## fcc Ir Σ5(001) twist GB with Si solute, substituting for Ir, 1.35 solute atoms per nm²
LAK + Landauer transport results
remark: the same calculation in r2SCAN missed its lab check on pure metals' clean boundaries; may not be converged
additional specific resistance due to the solute: 0.038 fΩ m²
RA product: 0.662 fΩ m²
mean electron reflection probability: 56.9 %
Landauer–Büttiker conductance per unit area: 0.8593 ×10¹⁵ S/m²

## Ag at the Σ3 (112) coherent twin (symmetric tilt about [1-10]) in bcc W, substituting for W, 8.13 solute atoms per nm²
PBEsol + SOC + Landauer transport results
remark: the same calculation in r2SCAN missed its lab check on pure metals' clean boundaries; the solute changed the boundary's structure; may not be converged
additional specific resistance due to the solute: 0.48 fΩ m²
RA product: 1.67 fΩ m²
mean electron reflection probability: 56.6 %
Landauer–Büttiker conductance per unit area: 0.3394 ×10¹⁵ S/m²

## Mn substitutionals on Ti sites at the (113) TB in C54 TiSi2, 2.79 solute atoms per nm², with a the shortest axis and c the longest
LDA + Landauer transport results
remark: the same calculation in r2SCAN missed its lab check on pure metals' clean boundaries; what a magnetic solute adds depends strongly on the functional; the functionals differ on the solute's moment; may not be converged; its magnetic state is unsure
additional specific resistance due to the solute: 0.46 fΩ m²
RA product: 2.12 fΩ m²
mean electron reflection probability: 56.0 %
Landauer–Büttiker conductance per unit area: 0.2637 ×10¹⁵ S/m²

## substitutional W on Sc sites at the Σ5 (310)[001] STGB in L1₂ Al3Sc, 1.89 solute atoms per nm²
r2SCAN + Landauer transport results
remark: this method missed its lab check on pure metals' clean boundaries; may not be converged
additional specific resistance due to the solute: 0.22 fΩ m²
RA product: 2.01 fΩ m²
mean electron reflection probability: 53.8 %
Landauer–Büttiker conductance per unit area: 0.2674 ×10¹⁵ S/m²

## Ag substituting for Cu at the Σ5 (310)[001] symmetric tilt grain boundary in θ-CuAl2, 1.1 solute atoms per nm²
PBEsol + Landauer transport results
remark: the same calculation in r2SCAN missed its lab check on pure metals' clean boundaries; may include another fault beside the boundary; may not be converged
additional specific resistance due to the solute: 0 fΩ m²
RA product: 0.448 fΩ m²
mean electron reflection probability: 30.0 %
Landauer–Büttiker conductance per unit area: 0.6698 ×10¹⁵ S/m²

## Mn at the (20-21)[1-210] symmetric tilt grain boundary in hcp Ru, substituting for Ru, 4.18 solute atoms per nm²
PBEsol + Landauer transport results
remark: the same calculation in r2SCAN missed its lab check on pure metals' clean boundaries; what a magnetic solute adds depends strongly on the functional; may not be converged
additional specific resistance due to the solute: 0.136 fΩ m²
RA product: 0.608 fΩ m²
mean electron reflection probability: 47.6 %
Landauer–Büttiker conductance per unit area: 0.7826 ×10¹⁵ S/m²

## Ta_Al defect at the Σ9 (221)[1-10] symmetric tilt GB in CsCl-type NiAl, 1.35 solute atoms per nm²
LAK + Landauer transport results
remark: the same calculation in r2SCAN missed its lab check on pure metals' clean boundaries; a lower structure may exist; may not be converged
additional specific resistance due to the solute: 0.040 fΩ m²
RA product: 1.22 fΩ m²
mean electron reflection probability: 56.4 %
Landauer–Büttiker conductance per unit area: 0.4611 ×10¹⁵ S/m²

## fcc Rh Σ5(001) twist GB with O solute, interstitial, 1.38 solute atoms per nm²
LAK + Landauer transport results
remark: the same calculation in r2SCAN missed its lab check on pure metals' clean boundaries; may not be converged
additional specific resistance due to the solute: 0.011 fΩ m²
RA product: 0.386 fΩ m²
mean electron reflection probability: 48.1 %
Landauer–Büttiker conductance per unit area: 1.245 ×10¹⁵ S/m²

## fluorine at the symmetric [1-10] tilt boundary Σ3 (112) of fcc copper, substituting for Cu, 6.39 solute atoms per nm²
PBEsol + Landauer transport results
remark: the same calculation in r2SCAN missed its lab check on pure metals' clean boundaries; the solute changed the boundary's structure; may not be converged
additional specific resistance due to the solute: 0.813 fΩ m²
RA product: 0.917 fΩ m²
mean electron reflection probability: 50.9 %
Landauer–Büttiker conductance per unit area: 0.5549 ×10¹⁵ S/m²